First-principles data

According to DFT-HSE06, a (110) slab of Ca4Mg (space group P-42_1c) (19.9 Å film) has an average DOS within approximately ±0.2 eV of the Fermi level of 0.851 states/eV per atom.

According to GFN1-xTB (tight binding), neutral interstitial Pd (Pd(i)) in PdPt4S8 (space group R-3m) (26-atom cell) has an average DOS within approximately ±0.4 eV of the Fermi level of 0.386 states/eV per atom.